Calculated properties

[r2SCAN+rVV10] MgCN2 in R-3m, (01-12) surface: ionization energy = 5.7 eV